Calculated properties

| Formula | Space group | Functional | Hyperbolic window width [eV] | avg. Im ε_inter for λ from 800 to 2500 nm |
|---|---|---|---|---|
| Ba2CaAg3Sn4 | P-4m2 | r²SCAN | 0.00 | 23 |
| NdNi4Si | Cmmm | r²SCAN | 0.00 | 50 |
| Hf2SeS2 | Immm | r²SCAN | 0.57 | 7.1 |
| Ba6Ag2Zn | Fmmm | r²SCAN+rVV10 | 0.00 | 23 |
| Fe2Al | C2/m | r²SCAN | 0.00 | 34 |
| MgAu4Bi5 | C2/m | r²SCAN+rVV10 | 0.00 | 52 |
| Mg4TaRh5 | P4/mmm | r²SCAN | 0.00 | 40 |
| BaPt2GeSi | P4/nmm | r²SCAN | 0.00 | 37 |
| Ca6In5Ge | Cmmm | r²SCAN | 0.00 | 36 |
| Ca2CuAl | Amm2 | r²SCAN | 0.00 | 23 |
| Sc2Hf6Zr | C2/m | r²SCAN | 0.00 | 41 |
| La2Pt2Au | P4/mbm | r²SCAN | 0.00 | 34 |
| CaRuAsF | P4/nmm | r²SCAN | 0.31 | 4.5 |
| Au5Sn4Sb | R-3m | r²SCAN | 0.00 | 40 |
| LaMg4Pd2 | Cmmm | r²SCAN | 0.00 | 46 |
| BaPt2SnAs | P2_1/m | r²SCAN | 0.00 | 30 |
| CaCu3Zn2 | Cmcm | r²SCAN | 0.00 | 46 |
| Ca2Pt3Ga4Sn | P-4m2 | r²SCAN | 0.00 | 35 |
| CaCuZn | Pnma | r²SCAN | 0.00 | 35 |
| KBaAg2Te4 | I4mm | r²SCAN+rVV10 | 1.70 | 2.8 |
| YPtGa | Pnma | r²SCAN | 0.00 | 38 |
| Rh3Pt | C2/m | r²SCAN | 0.00 | 66 |
| Mg2Ag2Sn | P4/mbm | r²SCAN | 0.00 | 63 |
| Ta2Nb3Ru2 | C2/m | r²SCAN | 0.00 | 58 |
| Zr2TiIr2In3 | Amm2 | r²SCAN | 0.00 | 48 |
| La6CoIn2 | C2/m | r²SCAN | 0.00 | 38 |
| Nb2Pd9Au | P4/mmm | r²SCAN | 0.00 | 40 |
| YIr5Si2 | Immm | r²SCAN | 0.00 | 36 |
| Ta6MoOs | I4/mmm | r²SCAN | 0.00 | 25 |
| MgZnGa | P-6m2 | r²SCAN | 0.25 | 11 |
| Ba5GeBr5 | C2/m | r²SCAN+rVV10 | 0.00 | 2.5 |
| La3Mg2Zn | P4/mmm | r²SCAN | 0.00 | 36 |